Simulation summary

[r2SCAN] Sc4Hf4Ni2Al9 (space group P-6m2): V/N = 18 Å3/atom
[r2SCAN+U+rVV10] MoCsBr₃ (space group I4/mcm) (remark: the magnetic order is undecided): magnetization M = 0.8 μB per atom
[r2SCAN+rVV10] PdVO₇S (space group P2₁): heat of formation = -1.5 eV per atom
[PBE] AlB2-type CaB₂: compression modulus = 121 GPa
[HSE06] Au₂SrO₂ (space group I4₁/amd): calculated minimum direct band gap = 2.22 eV
[r2SCANh] AlGa₃O₆ (space group Cm): V/N = 10 Å3/atom
[r2SCANh] β-NaFeO2-type SnMgN₂: heat of formation = -0.5 eV per atom
[r2SCAN+rVV10] Bi₂GaCa₃Ba₃ (space group P6̄2m): largest atom-resolved magnetic moment = 0.07 μB, magnetisation μ_0M = 0.03 T, magnitude of the spin polarization at the Fermi level = 94 %, magnetic energy difference ΔE = E_other − E_FM (lowest-energy other order) = 21 meV per magnetic atom